1. Si–Sn bond cleavage in SiF3-SnH3 (a cluster model of SiGeSn) by HF in aqueous solution, 3 further explicit waters, etchant at 1 mol/L, associative path: DLPNO-CCSD(T)/CBS//B3LYP-D4 plus ωB97M-V/SMD solvation (remark: this method missed its lab check; in ωB97M-V/SMD it lies below a neighboring minimum, so is no barrier from that side) TS4 Gibbs energy ΔG referenced to the separate reactants at 25 °C (transfer of hydrogen) 39.9 kJ/mol